Simulation summary

crystal	space group	system	theory	remark	result
zinc telluride (ZnTe)	F-43m	[100] tensile deformation with full transverse and shear relaxation	RPBE	past the first instability in r2SCAN	σ_true (tension, ε = 45%) 12.6 GPa
2H-aluminium nitride	-	Pd_Al, direction-averaged, q = -3, n_def = 1e20 cm⁻³, carrier-phonon scattering not included	HSE06 (partly with r2SCAN force constants) + T-matrix and Boltzmann transport	the same calculation in r2SCAN missed its lab check on dopants that give free carriers; the defect's scattering is probably a little low; from a small supercell, whose images affect the defect strongly; rough, as an atom is too loosely held to be harmonic	κL (300 K, defect IFC perturbation only) 128 W m⁻¹ K⁻¹
amorphous Ga-Zn mixed oxide with a molar Ga-to-Zn ratio of 2:1	-	Ga atom (bonded to 4 O; 3.87 Å from the defect) at an O vacancy (charge 0; the missing O was bonded to 3 Ga; nearest metals Ga at 1.4 Å, Ga at 1.5 Å, Ga at 2.8 Å, Ga at 3.4 Å and Ga at 3.6 Å)	DFT (r2SCAN)	such values missed their lab check; a learned potential made the glass; includes a lasting rearrangement of the glass	nuclear quadrupole coupling constant C_Q of ⁷¹Ga 15.4 MHz; EFG tensor asymmetry 0.18
amorphous In-Ga mixed oxide with a molar In-to-Ga ratio of 2:1	-	Ga atom (bonded to 4 O; 2.96 Å from the defect) at an O vacancy holding two H (charge 0; as two H on metals; the missing O was bonded to 2 In and 2 Ga; nearest metals Ga at 2.0 Å, Ga at 2.0 Å, In at 2.6 Å, In at 2.6 Å and Ga at 3.5 Å)	DFT (r2SCAN)	such values missed their lab check; a learned potential made the glass	nuclear quadrupole coupling constant C_Q of ⁷¹Ga 23.1 MHz; EFG tensor asymmetry 0.52
wurtzite gallium mononitride	-	Mn_Ga-S_N complex, charge +1, spin 2, about Cs symmetry, nucleus: S with 3 Ga at 2.24 to 2.26 Å and 1 Mn at 2.34 Å, part of the defect, 2.34 Å from the atom with the most spin	hybrid DFT (HSE06)	the isotropic part lacks core polarization	smallest-magnitude principal component of A(³³S) 10.6 MHz; ³³S A-tensor eigenvalue with the middle absolute value 11.0 MHz; ³³S A-tensor eigenvalue with the largest absolute value 14.3 MHz
α-cristobalite SiO2(101) with 4.9 single silanols per nm²	-	band of the Si-O stretch of OH bonded to Si (mixed with the motion of the slab's own bonds; 3 modes per cell) at the reacting site after the step Mo(CO)6 → Mo(CO)5* + CO, 1.6 nm² cell	r2SCAN+rVV10	such values missed their lab check in r2SCAN+rVV10; the product may have lower forms	intensity-weighted harmonic frequency ΣI_iω_i/ΣI_i 951 cm⁻¹; harmonic band position after H → D exchange 940 cm⁻¹
amorphous Ga-Zn mixed oxide with a molar Ga-to-Zn ratio of 1:2	-	Zn atom (bonded to 4 O; 3.81 Å from the defect) at an O vacancy holding two H (charge 0; as two H on metals; the missing O was bonded to 2 Ga and 1 Zn; nearest metals Zn at 1.7 Å, Ga at 2.3 Å, Ga at 2.3 Å, Zn at 3.4 Å and Ga at 3.4 Å)	DFT (r2SCAN)	such values missed their lab check; a learned potential made the glass	⁶⁷Zn NMR quadrupolar coupling parameter C_Q 19.3 MHz; EFG tensor asymmetry 0.17
Ir(111) surface with a 1/4 ML (2×2) oxygen overlayer in fcc hollow sites	-	surface Ir atom (bonded to 9 Ir, and to F of the adsorbate; 1.2 Å below the adsorbate-free surface's top heavy atom; one of 2 alike) beside intact adsorbed TaF5, θ = 0.98 nm⁻²	RPBE ΔSCF on r2SCAN+rVV10 geometries	its lab check passed, but had no case like this; a bond of the surface opens	Ir 4f7/2 core-level binding energy relative to EF (calibrated against one experimental peak) 60.55 eV; Ir 4f7/2 relative binding energy (substrate line set to zero) -0.26 eV
amorphous In-Ga mixed oxide with a molar In-to-Ga ratio of 3:1	-	O atom (neighbours Ga at 1.92 Å (which has 4 O), In at 2.21 Å (5 O), In at 2.32 Å (5 O), In at 2.48 Å (6 O); 3.15 Å from the defect) at an O vacancy holding one H (charge +1; as H on metal; the missing O was bonded to 2 In and 2 Ga; nearest metals Ga at 1.9 Å, In at 2.3 Å, Ga at 2.4 Å, In at 2.5 Å and Ga at 3.4 Å)	HSE06 on r2SCAN geometries	such values missed their lab check; a learned potential made the glass; the structure isn't a minimum in HSE06; includes a lasting rearrangement of the glass	C_Q(¹⁷O) 2.88 MHz; EFG tensor asymmetry 0.76
pristine Cu(111)	-	C atom (bonded to 3 H and Si; one of 2 alike) of intact adsorbed SiH2Me2, θ = 1.14 nm⁻²	r2SCAN ΔSCF on r2SCAN+rVV10 geometries	its lab check passed, but had no case like this	C 1s core-level binding energy relative to EF (calibrated against one experimental peak) 284.04 eV
ferroelectric orthorhombic hafnium(IV) oxide	-	C_O-Sc_Hf complex, charge 0, spin 1/2, on the O site with 3 Hf at a mean 2.10 Å, about C1 symmetry, nucleus: O with 1 C at 1.42 Å, 1 Sc at 2.06 Å and 1 Hf at 2.14 Å, 1.42 Å from the atom with the most spin	hybrid DFT (HSE06)	this charge is never the stable one; the electron may be partly the host's own	isotropic ¹⁷O HFCC -12.9 MHz; electron–nuclear dipolar coupling constant T for ¹⁷O (A∥ = A_iso + 2T) -19.4 MHz; electric quadrupole interaction constant eQV_zz/h of O-17 -7.57 MHz; asymmetry parameter of the electric-field-gradient (EFG) tensor 0.66; spin density integrated over the atom's Voronoi cell 0.114 electrons; s contribution to the site's PAW-sphere spin magnetisation 0.002 electrons
the gas-phase ligand exchange HfH2I2 + AlH3 → HfH3I + AlH2I	-	-	collision-limit rate theory on PW6B95-D3(BJ)//ωB97X-D3(BJ)	not checked against measurements; no saddle was found, and the real rate may be far lower; the pair may be trapped as a complex	log10 k∞ at 100 °C (upper limit, k∞ in cm³ molecule⁻¹ s⁻¹) -16.3; log10 k∞ at 200 °C (upper limit, k∞ in cm³ molecule⁻¹ s⁻¹) -14.7; log10 k∞ at 300 °C (upper limit, k∞ in cm³ molecule⁻¹ s⁻¹) -13.6; log10 k∞ at 400 °C (upper limit, k∞ in cm³ molecule⁻¹ s⁻¹) -12.8